Calculated properties

According to r²SCAN+D3(BJ)-ATM, Zn$_2$PdAgTi$_8$ (No. 139) (uniaxial strain ε = -1% along [001]) has an electronic density of states near the Fermi level (within about 0.4 eV) of 0.652 states/eV per atom, an E$_{strained}$ − E$_{unstrained}$ of 0.314 meV/atom and a longitudinal stress in uniaxial tension (+) or compression (−) of -0.574 GPa.
At the PBEsol level, MgLaPtIn3 (Pmma) (-4.5% biaxial strain in the (001) plane, other dimensions held) shows an electronic density of states near the Fermi level (within about 0.4 eV) of 0.344 states/eV per atom, an E$_{strained}$ − E$_{unstrained}$ of 63.96 meV/atom and a mean in-plane stress σ$_∥$ (positive = tensile) of -11.25 GPa.
At the PBEsol level, PdCaGe (No. 14) shows an electronic density of states near the Fermi level (within about 0.4 eV) of 0.407 states/eV per atom, a G$_{VRH}$ of 28.57 GPa, a polycrystalline Young's modulus (Hill) of 74.98 GPa, an isotropic Poisson ratio (VRH) of 0.312, a polycrystalline longitudinal sound velocity of 4.154 km/s and a S-wave velocity of the polycrystalline material of 2.171 km/s.
According to PBEsol, V$_5$NbTa$_8$ (No. 6) has an electronic density of states near the Fermi level (within about 0.4 eV) of 1.454 states/eV per atom.
At the r2SCAN level, Ni$_4$RuCo$_3$Si$_4$ (No. 2) (+1% isotropic strain within the (100) plane) shows an electronic density of states near the Fermi level (within about 0.4 eV) of 0.776 states/eV per atom, an E$_{strained}$ − E$_{unstrained}$ of 2.424 meV/atom and a mean in-plane stress σ$_∥$ (positive = tensile) of 3.529 GPa.
At the SOGGA level, Sn$_3$TiS$_2$Se$_4$Te$_2$ (No. 156) shows an electronic density of states near the Fermi level (within about 0.4 eV) of 0.482 states/eV per atom.
According to PBEsol, SnTi$_8$GeN$_4$O$_2$ (No. 44) (-1.2% isotropic strain within the (001) plane) has an electronic density of states near the Fermi level (within about 0.4 eV) of 0.491 states/eV per atom, an E$_{strained}$ − E$_{unstrained}$ of 4.044 meV/atom and a mean in-plane stress σ$_∥$ (positive = tensile) of -4.844 GPa.
According to mBEEF, PbY$_6$Ge$_3$Si$_4$ (No. 1) (-4.5% biaxial strain in (001), no Poisson relaxation) has an electronic density of states near the Fermi level (within about 0.4 eV) of 0.381 states/eV per atom.
According to TASK, PbAg$_2$Se$_3$ (No. 36) has an electronic density of states near the Fermi level (within about 0.4 eV) of 0.410 states/eV per atom.
At the PBEsol level, NiV$_5$ (No. 194) shows an electronic density of states near the Fermi level (within about 0.4 eV) of 1.189 states/eV per atom.
At the r2SCAN level, Ir$_2$VTa (No. 107) shows an electronic density of states near the Fermi level (within about 0.4 eV) of 0.891 states/eV per atom.
According to PBEsol, BaAg2IrF8 (P2/m) (+3% biaxial strain in the (100) plane) has an electronic density of states near the Fermi level (within about 0.4 eV) of 0.438 states/eV per atom, a spin polarization near the Fermi level of -47.11 %, a largest on-site spin moment of 0.442 Bohr magnetons, an E$_{strained}$ − E$_{unstrained}$ of 6.700 meV/atom and a mean in-plane stress σ$_∥$ (positive = tensile) of 2.349 GPa.
At the TASK level, Sc3Sb2Bi (P63/mmc) shows an electronic density of states near the Fermi level (within about 0.4 eV) of 0.160 states/eV per atom.
According to BEEF-vdW, In$_2$Cu$_2$Au$_2$TiHf (No. 82) has an electronic density of states near the Fermi level (within about 0.4 eV) of 0.765 states/eV per atom.
At the r²SCAN+rVV10 level, Ge$_8$SiC$_7$ (No. 156) (-0.8% isotropic strain within the (0001) plane) shows an electronic density of states near the Fermi level (within about 0.4 eV) of 0.227 states/eV per atom, an E$_{strained}$ − E$_{unstrained}$ of 1.561 meV/atom and a mean in-plane stress σ$_∥$ (positive = tensile) of -2.249 GPa.
According to r²SCAN-L, Ni2In-type SnMn$_2$ (moments aligned ferromagnetically) has an electronic density of states near the Fermi level (within about 0.4 eV) of 0.621 states/eV per atom, a spin polarization near the Fermi level of -21.36 % and a largest on-site spin moment of 3.267 Bohr magnetons.
At the LDA level, Ta4CrW3N4 (I4mm) (+3% biaxial strain in the (001) plane, other dimensions held) shows an electronic density of states near the Fermi level (within about 0.4 eV) of 0.338 states/eV per atom.
According to vdW-DF-cx, Hf3Cr2In3 (Immm) (no spin) has an electronic density of states near the Fermi level (within about 0.4 eV) of 1.098 states/eV per atom.
According to PBEsol, MnRuSr$_2$O$_6$ (No. 124) has an electronic density of states near the Fermi level (within about 0.4 eV) of 0.488 states/eV per atom, a spin polarization near the Fermi level of 20.25 % and a largest on-site spin moment of 2.417 Bohr magnetons.
According to SCAN, TaLiO$_2$ (No. 187) has an electronic density of states near the Fermi level (within about 0.4 eV) of 0.454 states/eV per atom.
At the LDA level, TlZn$_2$Au$_8$ (No. 12) shows an electronic density of states near the Fermi level (within about 0.4 eV) of 0.276 states/eV per atom.
According to PBEsol, Mo3GaC2 (P63/mmc) (on the lattice of V3GaC2) has an electronic density of states near the Fermi level (within about 0.4 eV) of 0.633 states/eV per atom.
At the r2SCAN level, Fe$_2$Ti$_3$Zr$_6$Hf$_3$Se$_4$ (No. 157) (pressurized to 6 GPa) shows an electronic density of states near the Fermi level (within about 0.4 eV) of 0.696 states/eV per atom.
At the LDA level, VMo2TaSe8 (P3m1) (+1.5% uniaxial strain along [11-20], other dimensions held) shows an electronic density of states near the Fermi level (within about 0.4 eV) of 0.329 states/eV per atom, a spin polarization near the Fermi level of -9.96 % and a largest on-site spin moment of 0.883 Bohr magnetons.
According to r²SCAN+rVV10, CO$_2$ (No. 225) has an electronic density of states near the Fermi level (within about 0.4 eV) of 0.625 states/eV per atom and a total energy with respect to the R$\bar{3}$c structure of 3812 meV/atom.
At the r²SCAN+rVV10 level, V6MnCo (Amm2) shows an electronic density of states near the Fermi level (within about 0.4 eV) of 0.852 states/eV per atom and a ΔE vs. P4/mmm order of 4.086 meV/atom.
According to vdW-DF2, AlMo$_3$C$_2$ MAX phase (at the lattice parameters of Mo$_3$GaC$_2$) has an electronic density of states near the Fermi level (within about 0.4 eV) of 0.735 states/eV per atom.
According to OFR2, VHf$_2$TiO$_8$ (No. 21) (-2% isotropic strain within the (100) plane) has an electronic density of states near the Fermi level (within about 0.4 eV) of 0.180 states/eV per atom, a spin polarization near the Fermi level of 96.20 % and a largest on-site spin moment of 0.939 Bohr magnetons.
At the MVS level, PtHf$_3$S$_4$Te$_4$ (No. 10) (+3% biaxial strain in (100), no Poisson relaxation) shows an electronic density of states near the Fermi level (within about 0.4 eV) of 0.206 states/eV per atom.
According to LDA, orthorhombic niobium tungsten rhenium telluride NbWRe2Te8 (Pmm2, No. 25) has an electronic density of states near the Fermi level (within about 0.4 eV) of 0.508 states/eV per atom.
According to r²SCAN+rVV10, Mo2Re2S7Se (P3m1) (at 2 GPa) has an electronic density of states near the Fermi level (within about 0.4 eV) of 0.472 states/eV per atom.
At the rev-vdW-DF2 level, W$_3$NbSe$_6$Te$_2$ (No. 187) (uniaxial strain ε = -0.8% along [1$\bar{1}$00]) shows an electronic density of states near the Fermi level (within about 0.4 eV) of 0.260 states/eV per atom, an E$_{strained}$ − E$_{unstrained}$ of 0.449 meV/atom and a longitudinal stress in uniaxial tension (+) or compression (−) of -0.882 GPa.